## tantalum(III) nitride (TaN) (P-6m2), Al_Ta, chemical potentials bounded by the elemental phases or spontaneous vacancy formation, competing compounds not considered
RPBE on r2SCAN geometries results
remark: not checked against measurements
dissolution energy of Al from bulk Al (Ta-rich): 2.33 eV
dissolution energy of Al from bulk Al (N-rich): 0.44 eV

## gaseous Sn(vinyl)4, name: tetravinyltin
ωB97M-V//ωB97X-D3(BJ) results
remark: not checked against measurements; the ion is at best metastable
EA_ad: -0.39 eV
first VDE of the corresponding monoanion: 0.85 eV

## trimolybdenum silicide (Mo₃Si) (Pm-3n), freestanding 0.43-nm-thick (110)-oriented thin film, 5 atomic planes, top and bottom surfaces terminated by silicon
PBEsol on rescaled r2SCAN geometries results
remark: this method missed its lab check on elements' work functions
work function: 4.60 eV

## single Al atom adsorbed at the B step edge (triangular microfacet) of Co(0001)
transition-state theory on r2SCAN+rVV10 with RPBE's prefactor results
remark: this method missed its lab check on barriers
rate constant k(25 °C) per path for descent of the step by hopping: 270 s⁻¹
rate constant k(100 °C) per path for descent of the step by hopping: 28000 s⁻¹
rate constant k(250 °C) per path for descent of the step by hopping: 5.4e+06 s⁻¹
rate constant k(400 °C) per path for descent of the step by hopping: 1e+08 s⁻¹

## titanium monosilicide (TiSi) (Pnma), Ti_Si antisite paired with an Si interstitial, most stable of the geometries considered
r2SCAN + dilute-defect thermodynamics with r2SCAN vibrations results
remark: not checked against measurements; uses lower magnetic states in which it wasn't relaxed
log10 of the equilibrium defect site fraction (per lattice site) at 400 °C, on-stoichiometry: -41.6
log10 of the equilibrium defect concentration per lattice site at 400 °C with 0.2 at.% excess Si: -52.8
log10 of the equilibrium defect concentration per lattice site at 400 °C with 0.2 at.% excess Ti: -31.1

## polar orthorhombic Pca21 phase of ZrO₂ in which lanthanum replaces 6.25% of the cations, filling consecutive cation planes normal to c one at a time, and 1.56% of the oxygen atoms are removed for charge balance, Zr₃₀La₂O₆₃ cell at zero stress, coherent polarization reversal in which polar layers become spacers and vice versa
PBEsol results
remark: not checked against measurements
ferroelectric switching barrier: 39.9 meV per formula unit
energy of the switched state relative to the initial state, with the dopant sites unchanged: 12.8 meV per formula unit
P_s along c (ΔP/2): 50.2 μC cm⁻²

## CH₃-covered Al/Rh-terminated RhAl(110), simulation cell of 1.01 nm² in the surface plane
RPBE//rev-vdW-DF2 results
remark: not checked against measurements
average adsorption energy per adsorbate at a coverage of 9.9 nm⁻² (negative if bound): -0.94 eV
average adsorption energy per adsorbate at a coverage of 10.9 nm⁻² (negative if bound): -0.74 eV

## splitting of chemisorbed SiI₂CH₃ into adsorbed SiICH₃ and an iodine adatom on Si-terminated TaSi₂(10-12)
harmonic transition-state theory on r2SCAN+rVV10//rev-vdW-DF2 results
remark: the same calculation in rev-vdW-DF2 missed its lab check on barriers; the surface itself rearranges
log10(k_rev/s⁻¹) at 300 °C, per site at unit coverages: 7.9

## rhombohedral moly disulfide, Alᵢ
DD-RSH-CAM results
remark: a lower state may be missing; this method missed its lab check
minimum stable charge state: 0.00 e

## Pd₂CaAs₂ (I4/mmm), r2SCAN-optimized geometry
HSE06 results
areal ballistic conductance for transport normal to the (001) plane: 0.603 ×10¹⁵ S/m²
areal ballistic conductance for transport normal to the (100) plane: 0.463 ×10¹⁵ S/m²
areal ballistic conductance for transport normal to the (110) plane: 0.469 ×10¹⁵ S/m²
areal ballistic conductance for transport normal to the (101) plane: 0.488 ×10¹⁵ S/m²
areal ballistic conductance for transport normal to the (111) plane: 0.476 ×10¹⁵ S/m²

## reaction MoCp(CO)(NO)* → MoCp(NO)* + CO* on Mo(110)
harmonic transition-state theory on rev-vdW-DF2 results
remark: this method missed its lab check on barriers
log10 of the forward rate coefficient in s⁻¹ at 200 °C: 3.4
log10 of the forward rate coefficient in s⁻¹ at 300 °C: 5.2
log10 of the forward rate coefficient in s⁻¹ at 400 °C: 6.4
log10(k_rev/s⁻¹) at 300 °C, per site at unit coverages: 11.4

## alpha-aluminum(III) oxide, C_Al–Oᵢ, charge +2, spin 1/2, about C1 symmetry, nucleus: O with 1 O at 1.40 Å and 1 C at 1.41 Å, part of the defect, 2.08 Å from the atom with the most spin
PBEsol on HSE06 geometries results
remark: the sign means little, as η is near 1
electric quadrupole interaction constant eQV_zz/h of O-17: 16.1 MHz

## underdense amorphous InGaZnO₄ of density 5.24 g/cm³, O atom (bonded to 2 In and 1 Ga; 3.75 Å from the defect) at interstitial H (charge -1; as a hydroxyl; nearest metals Ga at 2.5 Å, In at 2.8 Å, Zn at 3.1 Å, Ga at 3.2 Å and Zn at 5.4 Å)
LAK on r2SCAN geometries results
remark: such values missed their lab check; a learned potential made the glass; it may ionize in a larger cell; metals trap two of the electrons, and in HSE06 such forms are almost never as stable as charge +1; includes a lasting rearrangement of the glass
C_Q(¹⁷O): 4.03 MHz

## bare m-HfO₂(-111) surface, ordered monolayer of the sulfonic acid C8H18O3S (R-SO3H → RSO3* + H*, R = octyl, H* on a surface anion), Γ = 4.58 molecules nm⁻², 2/cell
rev-vdW-DF2 results
remark: this kind of calculation missed its lab check; such tilts were far too large
mean polar angle of the tail axes w.r.t. the surface normal: 36.5 °

## clean (100)-oriented TiN surface, reaction Ru(PhEt)(Et-chd) → Ru(PhEt)* + Et-chd* (Ru(PhEt)(Et-chd) = (1-ethyl-1,4-cyclohexadiene)(ethylbenzene)ruthenium) at a full inhibitor layer of butanethiol (bound by BuSH → C4H9S* + ½ H2; 5.6 per nm²), 1.78 nm² supercell, gas pressure 10 Pa
transition-state theory on optB88-vdW//r2SCAN+rVV10 results
remark: not checked against measurements; from a constrained structure, not a true saddle; its electronic state is in doubt; the inhibitors move aside, over an unknown barrier; the reference layer relaxed to a lower form; with estimated vibrations
log10 of the surface reaction rate constant relative to the adsorbed state, k in s⁻¹, T = 250 °C: -68.5

## gaseous ZnCl2(AsH3)⁻, doublet, anion of: (arsine)dichlorozinc
ωB97X-D3(BJ) results
q_Hirshfeld(Zn): 0.04 e
partial charge per Cl atom (Hirshfeld): -0.49 e
Hirshfeld charge on the arsine ligand: -0.07 e
Hirshfeld spin density on Zn: 0.78
Hirshfeld N_α − N_β for each Cl atom: 0.09
Hirshfeld spin population on the arsine ligand: 0.05